OH⁻ attack on a GeH(SiH₃)F-SiH₃ cluster representing SiGe with Ge–Si bond rupture in aqueous medium, associative attack at 1 molar etchant, with 3 more water molecules included explicitly | r²SCAN-D4/SMD//B3LYP-D4 (remark: this method missed its lab check; the change with temperature is unreliable; rough, as its top isn't a saddle; a lower path may exist; ωB97M-V's barriers for Ge and SiGe are far above those from measured etch rates) | log10 of the Eyring rate per bond in s⁻¹ (80 °C, 1 mol/L of etchant) -10.4
the aqueous oxidation of the Ge-Si bond of Ge(SiH3)(OH)2-SiH3 (a cluster model of SiGe) by HO2⁻, 3 further explicit waters, etchant at 1 mol/L, multistep oxidation | r²SCAN-D4/SMD//B3LYP-D4 (remark: this method missed its lab check; the change with temperature is unreliable; another path, with a much lower barrier, may be taken instead; ωB97M-V's barriers for Ge and SiGe are far above those from measured etch rates) | log10 of the Eyring rate per bond in s⁻¹ (80 °C, 1 mol/L of etchant) 8.3
aqueous cleavage of the Si-O bond of Si(C2H5)(OH)2-OSiH3 (a cluster model of a low-k film or a silane's monolayer) by water, microsolvated by 3 additional waters, in pure water, associative channel | r²SCAN-D4/SMD//B3LYP-D4 (remark: this method missed its lab check; the change with temperature is unreliable) | log10 of the Eyring rate per bond in s⁻¹ (80 °C, in pure water) -3.1 | log10 of the Eyring rate per bond in s⁻¹ (160 °C, in pure water) -2.0
the aqueous cleavage of the Si-O bond of Si(CH=CH2)(OH)2-OSiH3 (a cluster model of a low-k film or a silane's monolayer) by water (helped by H3PO4), 3 further explicit waters, etchant at 1 mol/L, associative path | r²SCAN-D4/SMD//B3LYP-D4 (remark: this method missed its lab check; the change with temperature is unreliable) | log10 of the Eyring rate per bond in s⁻¹ (80 °C, 1 mol/L of etchant) 0.3 | log10 of the Eyring rate per bond in s⁻¹ (160 °C, 1 mol/L of etchant) 0.4
rupture of the Si–N bond of SiH₂(NH₂)–NHSiH₃ (a model compound for polysilazane or hydrogen-rich nitride) by the combined action of HF and H₃O⁺ in aqueous media, extra explicit H2O: 3, etchant: 1 mol/L, preassociated, mechanism: associative | r²SCAN-D4/SMD//B3LYP-D4 (remark: this method missed its lab check; the change with temperature is unreliable; probably overstates the barrier, as another protonated group would leave first; ωB97M-V's Si-N barriers are far below those from measured etch rates) | log10 of the Eyring rate per bond in s⁻¹ (80 °C, 1 mol/L of preassociated etchant) 9.8
aqueous Si-N scission with F⁻ as the etching species (Si(OH)₃-NHSi(CH₃)₃ cluster for SiCN), associative attack at 1 molar etchant, with 3 more water molecules included explicitly | ωB97M-V/C-PCM//B3LYP-D4 (remark: this method missed its lab check; the change with temperature is unreliable; ωB97M-V's Si-N barriers are far below those from measured etch rates) | log10 of the Eyring rate per bond in s⁻¹ (80 °C, 1 mol/L of etchant) 0.9
HF₂⁻ attack on a Ge(SiH₃)(OH)₂-SiH₃ cluster representing SiGe with Ge–Si bond rupture in aqueous medium, 1 further explicit water, etchant at 1 mol/L, associative path | DLPNO-CCSD(T)/CBS//B3LYP-D4 plus ωB97M-V/SMD solvation (remark: this method missed its lab check; the change with temperature is unreliable; rough, as its top isn't a saddle; with so few waters the separated reactants lie too high, so the etchant seems too reactive; ωB97M-V's barriers for Ge and SiGe are far above those from measured etch rates) | log10 of the Eyring rate per bond in s⁻¹ (80 °C, 1 mol/L of etchant) -9.2
HF₂⁻-mediated Ge–Ge scission of Ge(SiH₃)₂(OH)-GeH₃ (a cluster representing SiGe) in aqueous medium, explicit solvation by 3 extra waters, 1 molar etchant, direct channel, not via an adduct | LC-ωPBE-D3(BJ)/SMD//B3LYP-D4 (remark: this method missed its lab check; the change with temperature is unreliable; ωB97M-V's barriers for Ge and SiGe are far above those from measured etch rates) | log10 of the Eyring rate per bond in s⁻¹ (80 °C, 1 mol/L of etchant) -11.8
Al-N bond breaking by HCl(aq) in AlN modeled as an Al(OH)₂(H₂O)-NHAl(OH)₂(H₂O) cluster, 3 additional explicit water molecules, 1 M preassociated etchant, incoming ligand binds to the metal first | r²SCAN-D4/SMD//B3LYP-D4 (remark: this method missed its lab check; the change with temperature is unreliable; the metal has fewer neighbors than in many solids, so may react far more easily than its film; the metal may hold too few waters; ωB97M-V's barriers on metals are below measured ones; forms with a further bridge, which can be much lower, were left out) | log10 of the Eyring rate per bond in s⁻¹ (80 °C, 1 mol/L of preassociated etchant) 4.7
the aqueous oxidation of the Si-H bond of Si(GeH3)F2-H (a cluster model of SiGe) by peracetic acid, 3 further explicit waters, etchant at 1 mol/L, multistep oxidation | PBE0-D3(BJ)/SMD//B3LYP-D4 (remark: this method missed its lab check; the change with temperature is unreliable) | log10 of the Eyring rate per bond in s⁻¹ (80 °C, 1 mol/L of etchant) 2.8
the aqueous cleavage of the Hf-O bond of Hf(OH)3-OZr(OH)3 (a cluster model of doped or mixed HfO2) by F⁻, 3 further explicit waters, etchant at 1 mol/L, a path on which the metal first binds the new group | LC-ωPBE-D3(BJ)/SMD//B3LYP-D4 (remark: this method missed its lab check; the change with temperature is unreliable; the metal has fewer neighbors than in many solids, so may react far more easily than its film; the metal may hold too few waters; ωB97M-V's barriers on metals are below measured ones; forms with a further bridge, which can be much lower, were left out) | log10 of the Eyring rate per bond in s⁻¹ (80 °C, 1 mol/L of etchant) 3.8
breaking of the boron–oxygen bond of BF₂–OSi(OH)₃, a molecular model of borosilicate glass, by solvent water, microsolvated by 3 additional waters, in pure water, associative channel | DLPNO-CCSD(T)/CBS//B3LYP-D4 plus ωB97M-V/SMD solvation (remark: this method missed its lab check; the change with temperature is unreliable) | log10 of the Eyring rate per bond in s⁻¹ (80 °C, in pure water) 6.7 | log10 of the Eyring rate per bond in s⁻¹ (160 °C, in pure water) 8.0